crystal, symmetry, functional, volume [Å³/atom]
tetragonal PbAgSF, No. 129, r2SCAN+rVV10, 18.6